| Compound | Case | Method | Remark | Molecular adsorption energy (negative if bound) [eV] |
|---|---|---|---|---|
| bare (0001) face of ruthenium | benzotriazole adsorbed, 1.01 nm² cell | optB88-vdW//r2SCAN+rVV10 | not checked against measurements | -2.46 |
| Si(100)-(2×1) with H-Si-Si-H surface dimers (one H per dimer atom) | 3-hexyne adsorbed, 1.18 nm² cell | ωB97M-V//r2SCAN+rVV10 | not checked against measurements | -0.45 |
| OH-terminated amorphous SiO₂ (4.1 OH nm⁻²) | tetrakis(dimethylamido)molybdenum adsorbed on a full inhibitor layer of (dimethylamino)trimethylsilane (bound by SiMe3(NMe2) + H* → SiC3H9* + C2H7N; 2.8 per nm²), 1.45 nm² cell | ωB97M-V//r2SCAN+rVV10 | not checked against measurements; one patch of a glass that a learned potential made; the slab has a lower form | -0.63 |
| pristine TiN(100) | (2,4-dimethylpentadienyl)(ethylcyclopentadienyl)ruthenium adsorbed on a full inhibitor layer of acetylacetone (enol) (bound by Hacac → C5H7O2* + ½ H2; 3.4 per nm²), 1.78 nm² cell | optB88-vdW//r2SCAN+rVV10 | not checked against measurements; its electronic state is in doubt | -0.76 |
| (0001) surface of β-Si₃N₄ with 6.0 OH and 6.0 NH groups per square nanometre | dicarbonyl(cyclopentadienyl)(ethyl)ruthenium adsorbed, 1.50 nm² cell | rev-vdW-DF2//r2SCAN+rVV10 | not checked against measurements; the slab has a lower form | -0.57 |
| amorphous HfO2 with 6.7 OH per nm² | thiophene adsorbed, 1.19 nm² cell | rev-vdW-DF2//r2SCAN+rVV10 | not checked against measurements; one patch of a glass that a learned potential made | -0.63 |
| amorphous Al2O3 with 7.2 OH per nm² | MoO2Cl2 adsorbed on a full inhibitor layer of benzenethiol (bound by PhSH + OH* → C6H5S* + H2O; 2.7 per nm²), 1.11 nm² cell | r2SCAN+rVV10 | not checked against measurements; one patch of a glass that a learned potential made; the slab has a lower form | -1.20 |
| bare (111) face of copper | H2O adsorbed on a full inhibitor layer of acetic acid (bound by AcOH → C2H3O2* + ½ H2; 6.7 per nm²), 1.48 nm² cell | optB88-vdW//r2SCAN+rVV10 | r2SCAN+rVV10 missed its lab check on layers' densities and losses; includes a rearrangement of the surface | -0.30 |
| bare (0001) face of cobalt | tricarbonyl(trimethylenemethane)ruthenium adsorbed on a full inhibitor layer of (dimethylamino)trimethylsilane (bound by SiMe3(NMe2) → SiC5H14N* + ½ H2; 2.0 per nm²), less one molecule per cell,, 1.47 nm² cell | optB88-vdW//r2SCAN+rVV10 | not checked against measurements | -2.83 |
| OH-terminated amorphous TiO₂ (4.1 OH nm⁻²) | HfCl4 adsorbed on a full inhibitor layer of ethanol (bound by EtOH + OH* → C2H5O* + H2O; 4.1 per nm²), less one molecule per cell,, 1.46 nm² cell | optB88-vdW//r2SCAN+rVV10 | not checked against measurements; includes a rearrangement of the surface; one patch of a glass that a learned potential made | -1.98 |
| bare W(110) | phenylphosphonic acid adsorbed, 1.13 nm² cell | r2SCAN+rVV10 | - | -4.45 |
| bare (110) face of molybdenum | tris(tert-butoxy)(hydroxy)silane adsorbed, 1.12 nm² cell | optB88-vdW//r2SCAN+rVV10 | not checked against measurements; crowded by its periodic images; the adsorbed molecule has a nearly broken bond | -1.70 |
| a-Si₂N₂O with NH₂, OH and NH surface densities of 1.7, 3.4 and 3.4 nm⁻² | MoF6 adsorbed, 1.18 nm² cell | r2SCAN+rVV10 | not checked against measurements; includes a surface proton's move; one patch of a glass that a learned potential made; the slab has a lower form | -1.29 |